First-principles data

Formula, Case, Method, Remark, Molecular adsorption energy (negative if bound) [eV]
bare (100) face of TiN, "Mo(CO)6 adsorbed on a full inhibitor layer of methanesulfonic acid (bound by MeSO3H → CH3SO3* + ½ H2; 5.6 per nm²), less one molecule per cell,, supercell area of 1.78 nm²", rev-vdW-DF2//r²SCAN+rVV10, not checked against measurements, -0.67
bare Ru(0001), "imidazole adsorbed, 1.01 nm² cell", r²SCAN+rVV10, -, -2.03
clean (111) facet of Cu, "tricarbonyl(trimethylenemethane)ruthenium adsorbed on a full inhibitor layer of octylphosphonic acid (bound by OctPO3H2 → PC8H18O3* + ½ H2; 5.4 per nm²), supercell area of 1.48 nm²", optB88-vdW//r²SCAN+rVV10, not checked against measurements, -0.44
clean (110) facet of W, "(diisopropylamino)silane adsorbed on a full inhibitor layer of butanethiol (bound by BuSH → C4H9S* + ½ H2; 6.1 per nm²), supercell area of 1.48 nm²", r²SCAN+rVV10, not checked against measurements, -0.37
amorphous SiO2 with 4.1×10¹⁴ OH/cm², "Mo(CO)6 adsorbed on a full inhibitor layer of octylphosphonic acid (bound by OctPO3H2 + OH* → PC8H18O3* + H2O; 4.1 per nm²), supercell area of 1.45 nm²", optB88-vdW//r²SCAN+rVV10, not checked against measurements; one patch of a glass that a learned potential made; the slab has a lower form, -0.69
"chlorinated monoclinic HfO2(-111), with 2.3 terminal Cl and 6.9 bridging Cl per nm²", "bis(ethylbenzene)molybdenum adsorbed, 1.31 nm² cell", r²SCAN+rVV10, not checked against measurements; an electron probably moves on adsorption; includes the strain of a crowded layer, -0.95
bare Mo(110), "MoO2Cl2 adsorbed on a full inhibitor layer of (dimethylamino)dimethyl(octyl)silane (bound by SiMe2(nOct)(NMe2) → SiC12H28N* + ½ H2; 2.6 per nm²), 1.54 nm² cell", r²SCAN+rVV10, "not checked against measurements; the adsorbed precursor is ionized, so this holds only at about one per cell", -1.38
"amorphous Si3N4 with 4.3 NH2 and 4.3 NH per nm², carrying the product of N-H* + Ru(EtCp)(NC4H4) → N-Ru(EtCp)* + pyrrole", "H2 adsorbed, supercell area of 1.16 nm²", ωB97M-V//r²SCAN+rVV10, not checked against measurements; one patch of a glass that a learned potential made; the precursor's own reaction is doubtful; the slab has a lower form, -0.12